Task: estimate the r²SCAN result for Ag₃CuRu₂ (Amm2, No. 38) ((001)-plane biaxial strain: -1.5%).
Answer: first-shell Ru bond distance (max.) 2.983 Å and strain perpendicular to the (001) plane 1.515 %

Q: What does HSE give for TiSi2-type RuAl₂ (under uniaxial strain of +3.6% in the [010] direction)?
A: The first-shell Ru bond distance (max.) is 2.727 Å and the average strain perpendicular to the loading direction is -0.579 %.

Task: estimate the r2SCAN+D3(BJ) result for C₁₃H₁₆Ru (P1̄, No. 2) (4 GPa).
Answer: first-shell Ru bond distance (max.) 2.235 Å and relative volume change -15.25 %

Q: What does r²SCAN give for MoRu₅ (Cmmm, No. 65) (6 GPa)?
A: The first-shell Ru bond distance (max.) is 2.708 Å and the relative volume change is -1.772 %.

Task: estimate the r2SCAN+D3(BJ) result for RuO4 (C2/c) (-1.5% uniaxial strain along [100]).
Answer: first-shell Ru bond distance (max.) 1.689 Å and average strain perpendicular to the loading direction 0.343 %

Q: What does r²SCAN give for Ir₃RuO₈ (Immm, No. 71) (under uniaxial strain of +2% in the [100] direction)?
A: The first-shell Ru bond distance (max.) is 2.001 Å and the average strain perpendicular to the loading direction is -0.636 %.